1. α-Al2O3, vacancy-carbon pair (V_O–C_Al), charge 0, spin 1/2, about C1 symmetry, nucleus: O with 4 Al at 1.80 to 2.03 Å, 2.41 Å from the atom with the most spin: r2SCAN on HSE06 geometries (remark: this charge is never the stable one; in a test radical the isotropic part was over 25% off the all-electron value) isotropic ¹⁷O hyperfine coupling a -18.7 MHz, axial ¹⁷O hyperfine coupling b (A∥ = a + 2b) -6.76 MHz
2. monoclinic HfO2 in P21/c, Li on Hf's site, charge -2, spin 1/2, about C1 symmetry, nucleus: O with 3 Hf at 2.04 to 2.18 Å, 2.73 Å from the atom with the most spin: DD-PBE0 on HSE06 geometries (remark: this charge is never the stable one) isotropic ¹⁷O hyperfine coupling a -9.20 MHz, axial ¹⁷O hyperfine coupling b (A∥ = a + 2b) -7.08 MHz, quadrupole coupling eQVzz/h of ¹⁷O 1.22 MHz, net spin on the atom (in its Voronoi cell) 0.039 electrons
3. quartz (SiO2) in P3221, aluminum-aluminum pair (Al_Si–Al_Si), charge -1, spin 1/2, about C1 symmetry, nucleus: O with 2 Al at 1.81 to 1.82 Å, with the most spin: r2SCAN on HSE06 geometries (remark: in a test radical the isotropic part was over 25% off the all-electron value) isotropic ¹⁷O hyperfine coupling a -92.5 MHz, axial ¹⁷O hyperfine coupling b (A∥ = a + 2b) -122 MHz
4. monoclinic ZrO2 in P21/c, N on O's site, charge 0, spin 1/2, on the O site with 3 Zr at a mean 2.09 Å, about C1 symmetry, nucleus: O with 3 Zr at 2.05 to 2.16 Å, 2.83 Å from the atom with the most spin: DD-PBE0 on HSE06 geometries (remark: this charge is never the stable one) isotropic ¹⁷O hyperfine coupling a -7.85 MHz, axial ¹⁷O hyperfine coupling b (A∥ = a + 2b) -5.20 MHz, quadrupole coupling eQVzz/h of ¹⁷O -0.66 MHz, net spin on the atom (in its Voronoi cell) 0.031 electrons
5. Ga1 In1 O4 Zn1 in P2/m, indium-site vacancy (V_In), Ga and Zn ordered in rows, charge 0, spin 1/2, on the In site with 6 O at a mean 2.19 Å, about C1 symmetry, nucleus: O with 1 O at 1.31 Å and 1 In at 2.41 Å, part of the defect and with the most spin: DD-PBE0 on HSE06 geometries (remark: the state is in doubt) isotropic ¹⁷O hyperfine coupling a -48.6 MHz, axial ¹⁷O hyperfine coupling b (A∥ = a + 2b) -87.6 MHz, net spin on the atom (in its Voronoi cell) 0.499 electrons